DFT results

We ran GW (G₀W₀@PBEsol) on InGaAl3P5 (Cm) and found that its calculated maximum gap around the Fermi energy is 1.631 eV and its calculated ε(lowest unoccupied) − ε(highest occupied) is 1.631 eV.

We ran hybrid DFT (HSE06) on CuGa3As2Se2 (P-4m2) and found that its calculated maximum gap around the Fermi energy is 0.958 eV and its calculated ε(lowest unoccupied) − ε(highest occupied) is 0.958 eV.